DFT results

Within transition-state theory on r2SCAN+rVV10 (no better than guessing on published processes), the initial uptake of bis(cyclopentadienyl)dimethylhafnium with no inhibitor on clean platinum (111) versus OH-terminated amorphous SiO2 (4.1 OH/nm²) (at 10 Pa precursor) (remark: this method missed its lab check on sticking probabilities; first steps on ideal surfaces, not a film's selectivity; one patch of a glass that a learned potential made; the slab has a lower form; this approach missed its lab check on selectivity; uptake on Pt(111) may be too high) is found to have a log10 of the ratio of the uptake rate on Pt(111) to that on SiO2 at 150 °C of 0.0, a log10 of the ratio of the uptake rate on Pt(111) to that on SiO2 at 250 °C of 0.0 and a log10 of the ratio of the uptake rate on Pt(111) to that on SiO2 at 350 °C of 0.3.